First-principles data

r2SCAN meta-GGA run on Ta3Ti2WRu6 intermetallic (Imm2) finished: atomic volume = 15.2 Å³ per atom
r2SCAN meta-GGA run on TiSe (titanium selenide) (P-6m2) finished: ΔH_f = -1.29 eV per atom [measured: TiSe (phase not stated): formation enthalpy = -1.15 eV/atom (298.15 K, provisional value, uncertainty 42 kJ/mol, phase homogeneity range uncertain, calorimetry)]